compound; space group; method; total magnetic moment per atom [μB per atom]
InRu2Sb5; Cmc2_1; r²SCAN+rVV10; 0.00
RbBC8; Ama2; r²SCAN+rVV10; 0.00